r2SCAN+rVV10 predicts that the reaction SiH2Cl2(g) → SiHCl2* + H* (dissociative adsorption) at the two atoms of one dimer (bare Si and bare Si) on clean silicon (001) 2×1 surface with one tin atom just beneath the site (slab model with a 2.36 nm² lateral cell) has a length of the newly formed Si-Si bond in the product of 2.34 Å and a length of the newly formed H-Si bond in the product of 1.49 Å.
r2SCAN+rVV10 predicts that the reaction Si2H6(g) + H* → SiH3* + SiH4(g) (exchange with a surface group; the molecule's Si atom gives one of its own H atoms to the leaving group, and takes the surface's) at a surface Si atom on H-terminated Si₀.₇₅Ge₀.₂₅(001)-(2×1), pseudomorphically strained to Si (−1.0%) (slab model with a 2.36 nm² lateral cell) (remark: one random arrangement of the alloy) has a length of the newly formed Si-Si bond in the product of 2.33 Å and a length of the newly formed Si-H bond in the product of 1.49 Å.
r2SCAN+rVV10 predicts that the reaction Si2H6(g) → SiH3* + SiH3* (dissociative adsorption) at the two atoms of one dimer (bare Si and bare Si) on hydrogen-covered Si₀.₂₅Ge₀.₇₅ (001) surface with 2×1 periodicity, apart from the reaction site (slab model with a 2.51 nm² lateral cell) (remark: one random arrangement of the alloy) has a length of the shorter of the two new Si–Si bonds in the product of 2.33 Å and a newly formed Si–Si bond length in the product (longer of two) of 2.33 Å.
r2SCAN+rVV10 gives the reaction SiCl2(g) + Cl* → SiCl3* (insertion in a surface bond) at a surface Si atom on Cl/Si(001)-(2×1) with ε∥ = +3.0% (slab model with a 2.51 nm² lateral cell) a length of the newly formed Si-Si bond in the product of 2.35 Å and a length of the newly formed Si-Cl bond in the product of 2.05 Å.
r2SCAN+rVV10 gives the reaction SiCl2(g) → SiCl2* (addition to dangling bonds; the Si atom bridges the two sites) at an atom of a step's edge and a top atom bonded to it (bare Si and bare C) on otherwise H-terminated 4H-SiC(0001̄) with bilayer steps (slab model with a 2.62 nm² lateral cell) a length of the newly formed Si-Si bond in the product of 2.28 Å and a length of the newly formed Si-C bond in the product of 1.85 Å.
r2SCAN+rVV10 predicts that the reaction SiH3CH3(g) → SiH2CH3* + H* (dissociative adsorption) at the two atoms of one dimer (bare Si and bare Si) on clean Si(001)-(2×1) surface with a nearby Sb atom in the nearest equivalent top site without a bond to the reaction site (slab model with a 2.36 nm² lateral cell) has a length of the newly formed Si-Si bond in the product of 2.34 Å and a length of the newly formed H-Si bond in the product of 1.49 Å.
r2SCAN+rVV10 predicts that the reaction Si2H6(g) → SiH3* + SiH3* (dissociative adsorption; the two halves go to the two atoms of one dimer) at whichever two nearby dimer atoms give the lowest path (bare Si and bare Si) on clean Ge(001)-2x1, Si top layer (slab model with a 2.56 nm² lateral cell) has a length of the shorter of the two new Si–Si bonds in the product of 2.34 Å and a newly formed Si–Si bond length in the product (longer of two) of 2.34 Å.
r2SCAN+rVV10 predicts that the reaction SiH3CH3(g) → SiH2CH3* + H* (dissociative adsorption) at the two atoms of one dimer (bare Si and bare Si) on clean silicon (001) 2×1 surface with one phosphorus atom just beneath the site (slab model with a 2.36 nm² lateral cell) has a length of the newly formed Si-Si bond in the product of 2.34 Å and a length of the newly formed H-Si bond in the product of 1.49 Å.
r2SCAN+rVV10 gives the reaction SiH2Cl2(g) → SiH2Cl* + Cl* (dissociative adsorption) at the two atoms of one dimer (bare Si and bare Si) on otherwise H-covered Si(001)-2×1, with one Ga atom in the nearest like top site that isn't bonded to the site (no H on Ga, 2.36 nm² cell) a length of the newly formed Si-Si bond in the product of 2.33 Å and a length of the newly formed Cl-Si bond in the product of 2.09 Å.
r2SCAN+rVV10 gives the reaction SiHCl3(g) → SiHCl2* + Cl* (dissociative adsorption) at the two atoms of one dimer (bare Si and bare Si) on H-passivated Si(001)-2×1, except at the reaction site, with a single As atom in the closest non-bonded top-layer site of the same type (no hydrogen adsorbed on arsenic, 2.36 nm^2 supercell) a length of the newly formed Si-Si bond in the product of 2.34 Å and a length of the newly formed Cl-Si bond in the product of 2.08 Å.